Calculated properties

We ran DFT-r2SCAN on orthorhombic C2 Nb4 Pt1 in Cmcm, orthorhombic and found that its perceptual lightness L* is 78, its CIELAB red-green coordinate a* is 3, its CIELAB b* is 4 and its CIELAB chroma C* is 5.

We ran DFT-r2SCAN on Nb2NiIr5 in Amm2 and found that its ρλ product along the least favorable axis is 19.2 ×10⁻¹⁶ Ω m².